calcium difluoride (CaF₂) (space group Fm-3m), under biaxial strain of -3% in the (110) plane
functional: r²SCAN
hole effective mass (harmonic mean over directions): 1.855 m_e
strain energy: 12.64 meV atom⁻¹
avg. in-plane stress (+ = tension): -5.275 GPa

In₅AlP₆ (indium aluminum phosphide) (space group Pm)
functional: PBEsol
hole effective mass (harmonic mean over directions): 0.178 m_e

C₁₀H₁₈ (space group P2₁/c), pressure: 1.5 GPa
functional: r²SCAN+D3(BJ)
hole effective mass (harmonic mean over directions): 1.961 m_e

lanthanum gadolinium oxide (LaGdO₃) (space group P2/c)
functional: HISS
remark: doubtful
hole effective mass (harmonic mean over directions): 1.187 m_e